compound, symmetry, case, functional, remark, nuclear quadrupole coupling constant of ⁸⁷Sr [MHz]
tetragonal SrTiO3, I4/mcm, "substitutional F on the O site complexed with substitutional Al on the Ti site, charge +1, spin 1/2, on the O site with 4 Sr and 2 Ti at a mean 2.49 Å, about C1 symmetry, nucleus: Sr with 11 O at 2.68 to 2.82 Å and 1 F at 2.94 Å, 2.72 Å from the atom with the most spin", r2SCAN on HSE06 geometries, "some of the distortion may be the host's own; the sign means little, as η is near 1", 14.5
monoclinic HfO2, P21/c, "substitutional Ti on the Hf site complexed with substitutional Sr on the Hf site, charge -1, spin 1/2, about C1 symmetry, nucleus: Sr with 7 O at 2.27 to 2.55 Å, part of the defect, 4.45 Å from the atom with the most spin", PBEsol on HSE06 geometries, "this charge is never the stable one; the sign means little, as η is near 1", 84.7